According to DFT-r2SCAN, cubic calcium fluoride (biaxial ε$_{∥}$ = -1.5%, (110) plane) has an average electron effective mass of 0.56 m_e.

According to DFT-PBEsol, monoclinic Li$_{2}$BaSnSTeSe$_{2}$ (Cm, no. 8) has an average electron effective mass of 0.41 m_e.

At the TASK level, monoclinic Cu$_{2}$HgSiSTe$_{3}$ (Cm, no. 8) shows an average electron effective mass of 0.18 m_e.

At the DFT-r2SCAN level, GaAl3BN5 (Cm) shows an average electron effective mass of 0.39 m_e.

At the DFT-HSE06 level, orthorhombic Na$_{3}$ReO$_{4}$ (Imm2, no. 44) (remark: doubtful) shows an average electron effective mass of 4.82 m_e.

According to DFT-PBEsol, monoclinic YInAl$_{2}$O$_{6}$ (Cm, no. 8) has an average electron effective mass of 0.32 m_e.

According to rev-vdW-DF2, orthorhombic stannous oxide (Pca2$_{1}$, no. 29) ([100] axis strained uniaxially by -1.5%) has an average electron effective mass of 0.49 m_e.

According to HLE17, rhombohedral CsIF$_{2}$ (R$\bar{3}$m, no. 166) has an average electron effective mass of 1.45 m_e.

According to WC, chalcopyrite cadmium silicon phosphide has an average electron effective mass of 0.34 m_e.

At the HSE06+D3 level, monoclinic C$_{6}$FCl$_{2}$N$_{3}$O$_{6}$ (C2, no. 5) (at 1.5 GPa) shows an average electron effective mass of 2.79 m_e.

According to r2SCAN+D3(BJ), gamma-magnesium orthogermanate (at 7.5 GPa) has an average electron effective mass of 0.36 m_e.

According to r2SCAN+D4, triclinic C$_{8}$H$_{5}$ClAs$_{4}$ (P$\bar{1}$, no. 2) has an average electron effective mass of 1.84 m_e.

At the DFT-r2SCAN level, Ba2Y2O5 (C2/m) shows an average electron effective mass of 0.71 m_e.

At the DFT-HSE06 level, trigonal ScCsSe$_{2}$O$_{8}$ (P$\bar{3}$m1, no. 164) shows an average electron effective mass of 0.62 m_e.

At the optB88-vdW level, triclinic C$_{22}$H$_{12}$N$_{2}$O$_{2}$S (P$\bar{1}$, no. 2) (at 2 GPa) (remark: doubtful) shows an average electron effective mass of 4.07 m_e.

At the DFT-PBEsol level, rhombohedral CsKInBi (R3m, no. 160) (at 1 GPa) shows an average electron effective mass of 0.42 m_e.

According to vdW-DF3-opt2, tetragonal tungsten(VI) oxide (P4/nmm, no. 129) (+2.25% [100]/[001] shear strain) (remark: doubtful) has an average electron effective mass of 0.25 m_e. When unstrained WO3 (P21/c) is measured, the electron mass is 0.9 m_e (298 K, approximate value).

According to HLE17, trigonal H$_{2}$Ca$_{2}$O$_{3}$ (P$\bar{3}$m1, no. 164) ([11$\bar{2}$0] axis strained uniaxially by +1.6%) has an average electron effective mass of 0.61 m_e.

According to SG4, orthorhombic KBa$_{2}$BiO$_{5}$ (Immm, no. 71) (biaxially strained by -1.5% in the (010) plane, cell otherwise fixed) has an average electron effective mass of 0.77 m_e.

At the DFT (LDA) level, triclinic C$_{7}$H$_{8}$N$_{2}$O$_{2}$ (P$\bar{1}$, no. 2) (remark: doubtful) shows an average electron effective mass of 6.92 m_e.

According to DFT-PBEsol, anti-Ruddlesden–Popper Ca$_{4}$As$_{2}$O (biaxial ε$_{∥}$ = -0.75%, (100) plane) has an average electron effective mass of 0.25 m_e.

At the r2SCAN+D3(BJ) level, C16H12O2Se9 (P-1) (on the lattice of C16H12O2S9) shows an average electron effective mass of 5.53 m_e.

According to r2SCAN+rVV10+SOC, rhombohedral ZrTeBrI (R3m, no. 160) (remark: doubtful) has an average electron effective mass of 1.79 m_e.

According to HLE17, tetragonal ordered AuAl$_{0.5}$Ga$_{0.5}$Se$_{2}$ (I$\bar{4}$, no. 82) has an average electron effective mass of 0.08 m_e.

According to DFT-PBEsol, tetragonal CaMgGe$_{2}$P$_{4}$ (I$\bar{4}$, no. 82) (at the lattice parameters of CaMgSi$_{2}$P$_{4}$) has an average electron effective mass of 0.22 m_e.

At the DFT-PBEsol level, B3 beryllium sulphide (biaxial ε$_{∥}$ = +1%, (001) plane) shows an average electron effective mass of 0.37 m_e.

According to DFT-HSE06, orthorhombic ordered TlCuS$_{0.5}$Te$_{0.5}$ (Amm2, no. 38) has an average electron effective mass of 0.25 m_e.

At the rev-vdW-DF2 level, monoclinic Mg$_{2}$CdSn$_{3}$O$_{6}$ (Cm, no. 8) (+4.5% [100]/[010] shear strain) shows an average electron effective mass of 0.30 m_e.

According to DFT-PBEsol, In2Si2O7 (C2/m) has an average electron effective mass of 0.35 m_e.

According to mBEEF, tetragonal CuZnHgBSe$_{4}$ (I$\bar{4}$, no. 82) has an average electron effective mass of 0.10 m_e.

At the DFT-PBEsol level, orthorhombic MgCaSTe (Amm2, no. 38) shows an average electron effective mass of 0.21 m_e.

At the rVV10 level, monoclinic C$_{6}$H$_{6}$S$_{6}$ (P2$_{1}$/c, no. 14) shows an average electron effective mass of 1.43 m_e.